Calculated properties

Q: What does RPBE give for an intact Al–O bond close to the Al$_{2}$O$_{3}$/In$_{0.5}$Ga$_{0.5}$As(001) interface with As termination (1.7 Å into the amorphous Al2O3 from interface 1, the upper As-terminated (001) face of In0.5Ga0.5As against Al2O3, total charge 0, reaction: Al-O + H2 → Al-H + H-O) (remark: one path at one site in one model; may include a change elsewhere in the stack; not checked against measurements)?
A: The barrier for the forward reaction is 0.84 eV, the activation energy of the reverse reaction is 1.31 eV and the ΔE = E$_{final}$ − E$_{initial}$ is -0.47 eV.

Q: What does HISS give for a non-defective Si-O bond near the interface of a nitrided SiO$_{2}$ layer on Si(001) (0.9 Å into the amorphous SiO2 from interface 1, total charge 0, reaction: among the atoms of Si-O + HF, a step that breaks F-H and forms Si-F and O-H) (remark: one path at one site in one model; a more direct path may be much lower; not checked against measurements)?
A: The barrier for the forward reaction is 1.74 eV and the activation energy of the reverse reaction is 0.63 eV.

Task: estimate the DFT (r2SCAN) result for an intact Si–O bond near the interface between HfO$_{2}$ and Si(001) (0.4 Å into the Si from interface 1, the upper (001) face of Si against HfO2, total charge 0, reaction: Si-O + H2 → Si-H + H-O) (remark: one path at one site in one model; not checked against measurements).
Answer: barrier for the forward reaction 2.14 eV, activation energy of the reverse reaction 0.11 eV and ΔE = E$_{final}$ − E$_{initial}$ 2.03 eV

Task: estimate the RPBE result for a normal Ga-O bond in the near-interface region of SiO$_{2}$ on the polar faces of GaN (0.0 Å into the GaN from interface 1, the Ga face, (0001), of GaN against SiO2, total charge 0, reaction: Ga-O + H2 → Ga-H + H-O) (remark: one path at one site in one model; an end point may not be fully relaxed; not checked against measurements).
Answer: barrier for the forward reaction 0.16 eV, activation energy of the reverse reaction 0.95 eV and ΔE = E$_{final}$ − E$_{initial}$ -0.79 eV